First-principles data

BaAs2P [No. 12] | r2SCAN+SOC (remark: The undoped crystal's own electrons and holes change the coefficient by 10 μV/K or more up to 10¹⁸ per cm³ at 600 K and up to 10¹⁹ at 900 K, and the second set's often at heavier doping and lower temperature too. Those values, of which some even have their sign reversed, hang on the gap, and on giving electrons and holes the same relaxation time. r2SCAN usually makes a gap too narrow. HSE06 gives these bands a gap of 0.91 eV) | intrinsic carrier density at 300 K: 1e+14 per cm³ | intrinsic carrier density at 600 K: 1.3e+17 per cm³ | intrinsic carrier density at 900 K: 2.1e+18 per cm³
BaZn2Sb2 [Pnma] | r2SCAN+rVV10 | rms vibrational amplitude of barium along a single axis at T = 298 K: 0.121 Å | rms vibrational amplitude of zinc along a single axis at T = 298 K: 0.123 Å | rms vibrational amplitude of antimony along a single axis at T = 298 K: 0.107 Å